Relaxed structures from a DFT study of these cases:
- an O vacancy with 2 N in place of 2 O beside it near the interface of amorphous SiO2 on β-Ga2O3(-201)
- an O vacancy near the interface of amorphous SiO2 on β-Ga2O3(-201)

They can include metastable forms and reference structures, such as a clean host or a free molecule. Learned potentials proposed many of the starting structures, and made any amorphous part.

A periodic cell (Ga60N2O153Si33, charge +3, net moment 1 μB), relaxed in r2SCAN:
248
Lattice="10.5862 0 0 0.3246 10.5813 0 0 0 27.0751" pbc="T T T"
Ga 8.027 0.571 0.319
Ga 4.116 6.817 0.351
Ga 10.312 2.882 0.573
Ga 1.793 4.755 0.661
O 9.8 1.112 0.809
O 3.534 5.154 0.91
O 5.843 7.152 0.929
O 8.08 9.378 0.851
O 9.011 6.54 1.005
O 2.063 0.347 1.218
O 1.434 3.055 1.182
O 10.792 8.888 1.221
O 6.964 1.621 1.343
Ga 6.411 8.823 1.266
O 4.113 2.363 1.431
O 6.324 4.48 1.42
O 3.05 7.998 1.368
O 9.112 3.86 1.509
O 5.15 10.084 1.454
O 0.862 5.977 1.649
Ga 0.182 0.085 2.229
Ga 5.335 1.184 2.232
Ga 7.486 3.221 2.189
Ga 4.591 4.061 2.162
Ga 9.073 8.445 2.212
Ga 6.62 6.089 2.325
Ga 2.496 2.084 2.407
Ga 1.485 7.544 2.393
Ga 3.548 9.598 2.367
Ga 9.725 5.454 2.48
O 7.246 7.999 2.954
O 9.557 10.045 3.214
O 0.813 1.501 3.323
O 5.812 2.844 3.339
O 1.748 9.303 3.283
O 3.519 0.72 3.424
O 8.004 5.326 3.421
O 5.145 5.62 3.436
O 10.095 7.291 3.373
O 3.066 3.628 3.467
O 6.367 0.113 3.597
O 8.529 2.296 3.601
O 0.155 4.384 3.698
O 4.562 8.541 3.662
O 2.347 6.527 3.761
Ga 8.056 0.603 4.071
Ga 10.233 2.688 4.127
Ga 1.872 4.801 4.167
Ga 4.081 6.862 4.198
Ga 6.236 9.04 4.202
Ga 5.648 3.054 5.091
Ga 1.609 9.404 5.14
Ga 3.456 0.937 5.248
Ga 9.988 7.306 5.227
Ga 7.801 5.232 5.256
O 7.278 3.559 5.826
O 1.066 7.788 5.835
O 3.248 9.856 5.849
O 0.129 0.006 5.937
O 5.123 1.434 5.857
O 9.493 5.654 5.853
O 7.948 0.692 5.966
O 10.104 2.804 6.016
O 1.722 4.903 6.049
O 6.628 6.432 6.014
O 8.788 8.491 5.984
O 6.078 9.18 6.048
O 2.297 2.123 6.055
O 3.9 6.997 6.061
O 4.639 4.076 6.318
Ga 9.459 10.029 6.909
Ga 6.171 0.317 7.03
Ga 0.731 1.54 6.952
Ga 8.368 2.452 6.999
Ga 2.117 6.653 6.989
Ga 4.299 8.829 7.048
Ga 2.802 3.666 7.118
Ga 10.484 4.572 7.095
Ga 5.112 5.88 7.109
Ga 7.276 7.924 7.088
Ga 5.517 3.164 7.926
O 9.594 1.148 7.971
O 6.792 1.887 8.007
O 1.079 3.301 8.105
O 8.912 3.97 8.079
O 3.275 5.414 8.063
O 0.565 6.143 8.059
O 5.494 7.616 8.053
O 2.781 8.156 8.081
O 7.672 9.719 8.087
O 4.889 10.387 8.109
O 8.278 6.839 8.301
O 10.434 9.037 8.302
O 1.647 0.515 8.411
O 3.848 2.651 8.413
O 6.094 4.815 8.4
Ga 9.958 7.311 8.808
Ga 1.621 9.315 8.792
Ga 3.405 0.961 8.99
Ga 7.83 5.154 8.992
Ga 10.052 0.726 9.66
Ga 3.029 5.567 9.878
Ga 5.244 7.85 9.874
Ga 7.455 9.95 9.94
Ga 0.887 3.482 9.977
O 4.673 6.174 10.402
O 10.291 4.727 10.514
O 6.918 8.273 10.474
O 2.603 3.92 10.606
O 4.084 9.037 10.618
O 1.201 9.574 10.626
O 9.13 10.393 10.577
O 0.41 1.838 10.696
O 7.471 5.537 10.746
O 1.952 6.822 10.726
O 9.782 7.438 10.692
O 3.181 1.209 10.821
O 6.018 0.4 10.992
O 6.199 3.506 11.472
Ga 0.349 6.117 11.488
Ga 5.684 5.319 11.647
Ga 7.944 7.118 11.602
Ga 2.579 8.43 11.674
Ga 10.171 9.164 11.706
Ga 4.582 10.446 11.937
Ga 1.467 0.763 11.962
Ga 3.489 2.833 12.035
N 7.123 3.147 12.363
Ga 6.401 1.394 12.502
O 8.608 8.633 12.573
O 4.152 4.515 12.746
O 2.879 10.013 12.682
O 10.418 0.117 12.777
O 6.332 6.582 12.786
O 0.744 7.901 12.825
O 4.641 1.573 12.898
O 1.198 5.11 12.86
O 3.571 7.342 12.879
O 1.917 2.323 12.988
O 8.925 6.005 13.078
Ga 2.872 5.742 13.223
O 5.663 9.395 13.273
Ga 8.3 4.263 13.445
O 9.625 2.913 13.602
O 7.541 0.56 13.749
Ga 9.296 1.108 13.716
Ga 5.182 7.674 13.749
Ga 0.804 3.531 13.756
Ga 7.429 9.316 13.757
Si 0.722 7.832 14.458
Si 8.518 6.618 14.636
O 7.454 7.822 14.826
O 1.819 6.672 14.902
O 1.076 9.3 15.046
O 9.933 7.282 15.11
N 8.027 5.056 15.222
O 4.679 7.289 15.418
O 0.927 4.146 15.452
O 9.438 0.456 15.634
O 7.656 2.465 15.86
Si 1.639 5.457 16.034
O 3.212 5.153 16.24
Si 0.705 10.39 16.163
O 1.316 1.115 16.318
Si 7.283 4.006 16.287
O 5.686 4.112 16.385
Si 8.171 1.093 16.564
O 3.434 2.682 16.707
Si 4.744 7.988 16.829
O 6.966 0.112 16.935
Si 4.17 4.085 16.973
O 3.838 9.355 16.963
O 6.289 8.35 17.231
O 0.819 6.069 17.262
Si 2.198 1.942 17.437
O 0.539 9.61 17.529
O 8.963 1.559 17.881
O 7.9 4.052 17.969
O 4.143 7.066 18.035
Si 6.732 9.628 18.091
O 1.284 2.936 18.336
O 2.92 0.953 18.462
O 4.282 4.489 18.544
Si 3.778 10.024 18.455
O 9.073 6.254 18.613
Si 10.714 6.28 18.703
O 6.37 6.092 18.813
Si 8.431 2.664 18.913
O 5.365 10.056 18.904
Si 4.745 5.974 19.044
Si 7.784 5.441 19.083
Si 0.962 9.205 19.051
O 7.989 9.373 19.077
O 0.548 7.681 19.313
O 2.563 9.289 19.274
O 7.034 2.231 19.559
Si 0.664 3.508 19.731
O 0.639 5.114 19.671
O 9.685 3.035 19.806
O 10.52 10.128 19.909
Si 8.975 9.757 20.324
O 7.814 4.798 20.532
O 4.285 6.247 20.543
O 8.016 0.444 21.073
Si 6.864 1.558 21.062
O 1.406 3.096 21.073
O 5.39 0.953 21.207
O 9.096 8.52 21.346
O 3.262 10.341 21.734
Si 7.232 4.342 22.015
O 7.263 2.727 22.097
O 5.69 4.767 22.142
Si 4.355 5.688 22.076
Si 4.103 0.839 22.19
O 3.509 2.319 22.317
Si 2.312 3.379 22.396
O 3.004 4.841 22.38
O 0.892 8.81 22.56
Si 9.838 8.657 22.795
Si 2.163 9.802 22.863
O 8.235 5.002 23.068
O 4.52 6.922 23.084
O 1.196 0.597 23.39
O 9.264 10.029 23.451
O 4.671 0.417 23.637
O 9.346 7.358 23.617
O 1.387 3.148 23.727
O 3.107 9.199 24.021
Si 8.281 6.232 24.133
O 6.764 6.688 24.332
Si 0.855 1.775 24.415
Si 5.245 7.187 24.532
O 9.852 1.645 24.699
Si 4.421 9.919 24.681
Si 8.97 0.256 24.849
O 5.492 8.757 24.914
O 7.641 0.692 25.619
O 8.774 5.713 25.562
O 4.294 6.566 25.656
O 1.538 1.522 25.883
O 9.943 9.719 25.859
O 3.708 0.077 26.068
O 0.256 7.238 26.253
O 1.818 9.421 26.299
Si 2.215 0.246 26.65
Si 0.391 8.791 26.64
O 0.193 4.622 26.663
Si 9.837 6.027 26.717
